When Ti6GaC5Sb (space group P3m1) (face: (0 1 5)) is calculated with r2SCAN, the share of the equilibrium shape on {015} is 34 %.
When Y7Th2C3N3F6 (space group P3m1, No. 156) (face: (0 1 5)) is calculated with r2SCAN, the share of the equilibrium shape on {015} is 40 %.